DFT results

Task: estimate the r2SCAN result for lithium nickel silicide (LiNi2Si) (Fm-3m).
Answer: K_0 166 GPa

Q: What does r2SCAN give for magnesium indium tantalum nitride (Mg2InTaN4) (I-42m)?
A: The K_0 is 140 GPa.

Q: What does r2SCAN give for Nb2BN (Cmcm)?
A: The K_0 is 299 GPa.

Task: estimate the r2SCAN result for yttrium platinum silicide (Y2Pt6Si) (C2/m).
Answer: K_0 177 GPa

Q: What does r2SCAN give for ruthenium silicide (Ru2Si) (Pnma)?
A: The K_0 is 281 GPa.

Q: What does r2SCAN give for Zr8C4O (P-4m2)?
A: The K_0 is 168 GPa.

Q: What does r2SCAN give for rubidium magnesium hydride (Rb3MgH5) (I4/mcm)?
A: The K_0 is 14 GPa.

Task: estimate the r2SCAN result for HfZrPd intermetallic (P4/nmm).
Answer: K_0 137 GPa

Task: estimate the r2SCAN result for MgCu4Al8 (I4/mmm).
Answer: K_0 107 GPa

Q: What does r2SCAN+rVV10 give for C10H18O3 (P-1)?
A: The K_0 is 13 GPa.

Q: What does r2SCAN give for bismuth iron selenide (BiFeSe) (Pbca)?
A: The K_0 is 59 GPa.

Q: What does r2SCAN+U give for SnVF4 (C2/c)?
A: The K_0 is 58 GPa.

Q: What does r2SCAN give for copper scandium sulfide (CuScS2) (P2/m)?
A: The K_0 is 80 GPa.

Task: estimate the r2SCAN result for AgRhF5 (C2/c).
Answer: K_0 34 GPa

Task: estimate the r2SCAN result for tantalum ruthenium carbide (Ta2Ru6C) (Fm-3m).
Answer: K_0 311 GPa

Task: estimate the r2SCAN+rVV10 result for Sr5Sb2OS (P4/mmm).
Answer: K_0 46 GPa

Q: What does r2SCAN+rVV10 give for calcium bismuth sulfide (CaBi2S4) (Pnma)?
A: The K_0 is 54 GPa.

Q: What does r2SCAN give for KYb(BH4)4 (C2/c)?
A: The K_0 is 6 GPa.

Task: estimate the r2SCAN result for magnesium palladium phosphide (Mg2Pd5P2) (P4/mmm).
Answer: K_0 140 GPa

Task: estimate the r2SCAN result for AgBi6O20P4 (P-1).
Answer: K_0 68 GPa

Q: What does r2SCAN give for Zr2Rh3Pt3 intermetallic (Pmmm)?
A: The K_0 is 238 GPa.

Task: estimate the r2SCAN result for Ca4ZnSn2 intermetallic (R-3m).
Answer: K_0 35 GPa

Q: What does r2SCAN give for Co5Ni3 intermetallic (I-4m2)?
A: The K_0 is 221 GPa.

Task: estimate the r2SCAN result for Cs2TiGe3O9 (P63/m).
Answer: K_0 71 GPa

Task: estimate the r2SCAN result for Hf2NiGa3 intermetallic (Cm).
Answer: K_0 141 GPa

Task: estimate the r2SCAN result for BaZr2O5 (C2/m).
Answer: K_0 126 GPa

Task: estimate the r2SCAN result for Hf4VZn3 intermetallic (P4/mmm).
Answer: K_0 125 GPa

Task: estimate the r2SCAN+rVV10 result for aluminum selenide (AlSe) (P63mc).
Answer: K_0 31 GPa

Q: What does r2SCAN give for MgZr intermetallic (P4/nmm)?
A: The K_0 is 58 GPa.

Task: estimate the r2SCAN result for Rh4CuAl3 intermetallic (R-3m).
Answer: K_0 214 GPa

Task: estimate the r2SCAN+rVV10 result for GaSnON (Pca21).
Answer: K_0 45 GPa

Task: estimate the r2SCAN+rVV10 result for C7H7N2NdO8 (P-1).
Answer: K_0 31 GPa